{"formula": "oxygen interstitial close to the SiO₂/Si₃N₄ interface", "case": "within amorphous SiO₂, 3.0 Å off interface 1, attached to 2 Si in charge state q = 0, to 2 Si in charge state q = -2", "xc": "HSE06", "remark": "one site in one model; the defect moves or rebonds away from this site; not converged with the cell's size; this method missed its lab check", "trap energy ET − EV for the 0/-2 transition, with respect to the a-Si₃N₄ valence band [eV]": 1.64, "E_CBM(a-Si₃N₄) − ε(0/-2) [eV]": 2.80, "trap energy ET − EV for the 0/-2 transition, with respect to the a-SiO₂ valence band [eV]": 4.03, "E_CBM(a-SiO₂) − ε(0/-2) [eV]": 3.44}